{"compound": "hexagonal AuCaSb", "space_group": "P6₃/mmc", "method": "DFT (r2SCAN)", "E_form [eV atom⁻¹]": -0.92}